Calculations on the (Zn_Ga–Zn_Ga) defect complex in alpha-GaN (charge -1, spin 1/2, about Cs symmetry, nucleus: Ga with 4 N at 1.92 to 1.95 Å, 1.92 Å from the atom with the most spin) with DD-PBE0 on HSE06 geometries (remark: the isotropic part lacks core polarization) yield a ⁶⁹Ga isotropic hyperfine coupling of -78.8 MHz and a ⁶⁹Ga anisotropic hyperfine parameter b (A∥ = a + 2b) of -1.57 MHz.
Calculations on the (Ga_As–Te_As) defect complex in zinc-blende GaAs (space group F-43m) (charge 0, spin 1/2, about Cs symmetry, nucleus: Ga with 3 As at 2.45 to 2.47 Å and 1 Ga at 2.56 Å, 2.56 Å from the atom with the most spin) with r²SCAN on HSE06 geometries (remark: the isotropic part lacks core polarization; in a test radical the isotropic part was over 25% off the all-electron value) yield a ⁶⁹Ga isotropic hyperfine coupling of 394 MHz and a ⁶⁹Ga anisotropic hyperfine parameter b (A∥ = a + 2b) of 66.9 MHz.